r2SCAN+SOC gives In2Ga2PSbAsN in Pm a ΔH_mix relative to In2Ga2PSbAs2 (Pm) and In2Ga2PSbN2 (Pm) of 41.90 meV atom⁻¹.